First-principles data

1. Co [Fm-3m, No. 225], O–O interstitial–interstitial complex, 3.66 Å pair in a 108-site cell, 6 Co in the first shell of each O, 1 host atom common to both: r2SCAN local magnetic moment on O 0.14 μ_B
2. Ni [Fm-3m, No. 225], atomic oxygen adsorbed on the (111) surface, unreconstructed vicinal (557) surface, close-packed A-type steps (square microfacet), terrace width 12.0 Å, one O per 7.3 Å of step edge, adsorbed mid-terrace and bonded to 1 terrace Ni: PBEsol local magnetic moment on O 0.5 μ_B